Calculated properties

When monoclinic Al$_4$Gd$_4$O$_{11}$ (Pm, No. 6) is calculated with r2SCAN, the shear modulus is 113 GPa, the modulus of elasticity in tension is 280 GPa, the Poisson's ratio ν is 0.24, the density ρ is 7.36 g cm⁻³, the bulk modulus B is 180 GPa and the elastic anisotropy index Aᵁ is 0.19. We ran r2SCAN on tetragonal Co$_2$CrMn$_5$ (I4/mmm, No. 139) and found that its shear modulus is 79.0 GPa, its modulus of elasticity in tension is 191 GPa, its Poisson's ratio ν is 0.21, its density ρ is 7.21 g cm⁻³, its bulk modulus B is 109 GPa and its elastic anisotropy index Aᵁ is 1.6. When triclinic C$_{15}$H$_{13}$Br$_2$MnN$_3$ (P$\bar{1}$, No. 2) is calculated with r2SCAN+rVV10, the shear modulus is 5.1 GPa, the modulus of elasticity in tension is 13.5 GPa, the Poisson's ratio ν is 0.33, the density ρ is 1.99 g cm⁻³, the bulk modulus B is 13.0 GPa and the elastic anisotropy index Aᵁ is 1.5. When tetragonal Au$_4$Ti$_3$ (I4/mmm, No. 139) is calculated with r2SCAN, the shear modulus is 60.8 GPa, the modulus of elasticity in tension is 162 GPa, the Poisson's ratio ν is 0.33, the density ρ is 13.1 g cm⁻³, the bulk modulus B is 160 GPa and the elastic anisotropy index Aᵁ is 2.0. When tetragonal Mn$_5$Nb$_4$Ta (P4/mmm, No. 123) is calculated with r2SCAN, the shear modulus is 110 GPa, the modulus of elasticity in tension is 286 GPa, the Poisson's ratio ν is 0.30, the density ρ is 9.68 g cm⁻³, the bulk modulus B is 236 GPa and the elastic anisotropy index Aᵁ is 0.68. When ilmenite BiNaO$_3$ (R$\bar{3}$, No. 148) is calculated with r2SCAN, the shear modulus is 31.7 GPa, the modulus of elasticity in tension is 82.4 GPa, the Poisson's ratio ν is 0.30, the density ρ is 6.49 g cm⁻³, the bulk modulus B is 60.0 GPa and the elastic anisotropy index Aᵁ is 1.3. Experimentally, it has a density of 6.5 g/cm³ (given as relative density). When rhombohedral Ba$_6$N$_6$ORe$_2$ (R$\bar{3}$, No. 148) is calculated with r2SCAN, the shear modulus is 27.1 GPa, the modulus of elasticity in tension is 70.3 GPa, the Poisson's ratio ν is 0.30, the density ρ is 6.48 g cm⁻³, the bulk modulus B is 55.8 GPa and the elastic anisotropy index Aᵁ is 0.37. When triclinic C$_{22}$H$_{32}$NiO$_4$P$_2$S$_4$ (P$\bar{1}$, No. 2) is calculated with r2SCAN+rVV10, the shear modulus is 5.7 GPa, the modulus of elasticity in tension is 14.5 GPa, the Poisson's ratio ν is 0.27, the density ρ is 1.57 g cm⁻³, the bulk modulus B is 8.7 GPa and the elastic anisotropy index Aᵁ is 2.7. When cubic perovskite NiO$_3$Sr is calculated with r2SCAN+U, the shear modulus is 68.8 GPa, the modulus of elasticity in tension is 177 GPa, the Poisson's ratio ν is 0.29, the density ρ is 5.73 g cm⁻³, the bulk modulus B is 139 GPa and the elastic anisotropy index Aᵁ is 0.16. When Cu2In2TeS3 (C2) is calculated with r2SCAN, the shear modulus is 25.5 GPa, the modulus of elasticity in tension is 67.8 GPa, the Poisson's ratio ν is 0.33, the density ρ is 5.18 g cm⁻³, the bulk modulus B is 65.8 GPa and the elastic anisotropy index Aᵁ is 0.93. We ran r2SCAN+rVV10 on tetragonal C$_{16}$H$_{16}$BLiO$_{20}$ (I$\bar{4}$, No. 82) and found that its shear modulus is 7.1 GPa, its modulus of elasticity in tension is 17.8 GPa, its Poisson's ratio ν is 0.25, its density ρ is 1.70 g cm⁻³, its bulk modulus B is 11.8 GPa and its elastic anisotropy index Aᵁ is 0.66. We ran r2SCAN on SrNiAlSi2 (I-4m2) and found that its shear modulus is 63.6 GPa, its modulus of elasticity in tension is 155 GPa, its Poisson's ratio ν is 0.22, its density ρ is 4.33 g cm⁻³, its bulk modulus B is 92.6 GPa and its elastic anisotropy index Aᵁ is 0.09. We ran r2SCAN on orthorhombic F$_2$KO$_2$P (Pnma, No. 62) and found that its shear modulus is 6.7 GPa, its modulus of elasticity in tension is 18.0 GPa, its Poisson's ratio ν is 0.35, its density ρ is 2.51 g cm⁻³, its bulk modulus B is 17.2 GPa and its elastic anisotropy index Aᵁ is 2.2. When tetragonal BiSb$_4$Sn$_5$ (I4/mmm, No. 139) is calculated with r2SCAN+rVV10, the shear modulus is 30.9 GPa, the modulus of elasticity in tension is 79.0 GPa, the Poisson's ratio ν is 0.28, the density ρ is 7.40 g cm⁻³, the bulk modulus B is 59.4 GPa and the elastic anisotropy index Aᵁ is 1.9. When Ca2Pd4InSn3 (P-4m2) is calculated with r2SCAN, the shear modulus is 15.9 GPa, the modulus of elasticity in tension is 44.8 GPa, the Poisson's ratio ν is 0.41, the density ρ is 7.30 g cm⁻³, the bulk modulus B is 81.7 GPa and the elastic anisotropy index Aᵁ is 0.40. We ran r2SCAN on orthorhombic AlSc$_6$Zr (Cmmm, No. 65) and found that its shear modulus is 25.9 GPa, its modulus of elasticity in tension is 68.1 GPa, its Poisson's ratio ν is 0.32, its density ρ is 3.46 g cm⁻³, its bulk modulus B is 62.0 GPa and its elastic anisotropy index Aᵁ is 4.3.